Within r²SCAN, the (111) surface of Ti2Cu3 (P4/nmm) is found to have a surface energy of 1.99 J/m².
The (110) surface of FeB-type MnB (Pnma) was studied in r²SCAN, where its work function equals 4.50 eV.
In experiments on NiWO4 (P2/c), the formation enthalpy is -1.958 eV/atom (298 K). NiWO4 (P21/c) was studied in r2SCAN+U+rVV10, where its formation energy equals -1.85 eV per atom.
Within PBEsol+U+V (U and V by linear response), LuCuO3 (Pnma) (element: Cu) is found to have a largest moment of an atom by PBEsol+U+V of 0.00 μB.
Within r²SCAN, HfTi2NbO (P4/mmm) (nonmagnetic calculation) is found to have a density of 8.23 g/cm³, a cohesive energy of 6.13 eV/atom and a states at Fermi level of 0.75 per eV per atom.
Sr2Al3Ge (Cm) was studied in r²SCAN, where its net magnetic moment equals 0.00 μB per atom.
Within GGA-PBEsol, the BaCu2O2(100) surface (I41/amd) is found to have a surface energy of 0.60 J/m².
YFe10Si2 (Immm) was studied in r²SCAN, where its formation energy equals -0.19 eV per atom.
Ho2TeS2 (P-3m1) was studied in HSE (remark: 4f levels left out), where its calculated least direct gap equals 2.92 eV and its calculated band gap with spin-orbit coupling equals 2.29 eV.
Within G₀W₀@r2SCAN, Pb2P2Se6 (P21/c) (start: r²SCAN) is found to have a least direct gap by G0W0 from r2SCAN of 2.66 eV and an excess of the least direct gap over the band gap by G0W0 from r2SCAN of 0.11 eV.
Within r2SCAN+U, scaled to measurement, MgCdSeS (Pca21) is found to have an energy of Mn²⁺'s emission from r2SCAN+U of 2.31 eV.
Within r2SCANh, Zn3Te2Se (Cc) is found to have a net magnetic moment of 0.00 μB per atom.